Simulation summary

According to LDA, FeLuTe₃ in Pm3̄m (remark: doubtful) has a volume per atom of 24.7 A^3/atom.